DFT results

At the HSE06 level, the (110) surface plane of cubic Cs2 F6 K1 Rh1 [Fm-3m] (6.4 Å film) shows an EA of 1.4 eV. According to PET-OMat-S (machine-learned potential), a zirconium-on-lanthanum substitution (ZrLa) in rhombohedral La2 Mg1 O6 Sn1 [R-3] (1 in 6) has an energy of substitution of 1.6 eV. At the PBEsol level, the (100) surface of Ta3Al2 [P4/mbm] (17.3 Å film) shows a surface energy of 2.9 J m⁻². According to r2SCAN+rVV10, a nickel-on-copper substitution (NiCu) in orthorhombic Cu1 K1 S1 [Pnma] (1 in 8) (remark: doubtful: it includes the strain energy of another functional's geometry) has an energy of substitution of 0.6 eV. According to r2SCAN, a neutral platinum-site vacancy (v_Pt) (site 1 of 4) in tetragonal Au1 Pt9 V2 [P4/mmm] (24-atom cell) has an electronic DOS in a window of about ±0.4 eV centered on the Fermi energy of 0.872 states/eV per atom, a degree of spin polarisation around E_F of 29.04 % and a highest spin moment of any atom of 1.220 μB. At the r2SCAN level, a titanium-on-zirconium substitution (TiZr) (site 3 of 4) in tetragonal C1 Hf1 N4 Zr4 [I4mm] (1 in 20) shows an a of 3.245 Å, a c-axis length of 22.94 Å, a ⟨d⟩ from the doped site to its 6 NNs of 2.252 Å and a change in cell volume per atom of -0.739 %. At the DD-RSH-CAM level, scheelite CaWO4 shows a calculated largest gap near E_F of 7.589 eV and a calculated E_LUMO − E_HOMO of 7.589 eV. At the OFR2 level, the (100) surface plane of monoclinic Ru1 Ta5 [C2/m] (19.4 Å film) (remark: doubtful: it includes the strain energy of another functional's geometry) shows a surface energy of 3.3 J m⁻². At the BEEF-vdW level, the (100) surface plane of orthorhombic Ca1 Pd2 Sn1 [Pna2_1] (11.2 Å film) (remark: doubtful: it includes the strain energy of another functional's geometry) shows a surface energy of 0.9 J m⁻². According to PBEsol, neutral antisite titanium on the niobium sublattice (TiNb) (6-fold site) in monoclinic Nb2 O8 Ti1 Zn1 [P2] (24-atom cell) has a calculated largest gap near E_F of 2.298 eV and a calculated E_LUMO − E_HOMO of 0.235 eV. According to PBEsol, a gallium-on-manganese substitution (GaMn) in orthorhombic Cu2 Mn1 S4 Zr1 [Fmm2] (1 in 4) (remark: doubtful: the moment doesn't fit the electron count, so bands are partly filled on this k-mesh) has a total spin moment m_s of the cell of 4.665 μB and a highest spin moment of any atom of 3.883 μB. At the vdW-DF level, the (010) surface plane of orthorhombic ordered Mg0.5Hg0.5S [Pmc2_1] (7.0 Å film) shows an IP of 6.1 eV.